Calculated properties

Crystal & System & Method & Remark & net Ni growth per cycle at 100 °C [atoms/nm²] & net Ni growth per cycle at 200 °C [atoms/nm²] \\
\hline
thermal ALD of Ni on Ni(111) using Ni(CH2CHCH2)2 and (CH3)2NNH2 & doses: 10 Pa for 2 s then 100 Pa for 10 s, with 5 s purges & a mean-field microkinetic model on r2SCAN+rVV10//rev-vdW-DF2 (worse than guessing on published processes) & this model missed its lab check; the model has no sink for the precursor's carbon, so any that stays limits growth; no growth of Ni, with solid C favoured; that may be false, as this functional puts deposition too far uphill & 0.00 & 0.0064 \\